Computed values

orthorhombic ReFeP (010) (Pnma, No. 62), thickness t = 7.5 Å by GGA-PBEsol => surface energy 3.16 J/m²
monoclinic Zr2TiRuN4 (100) (P21/m, No. 11), thickness t = 10.2 Å by HSE (remark: doubtful: it includes the strain energy of another functional's geometry) => surface energy 2.42 J/m²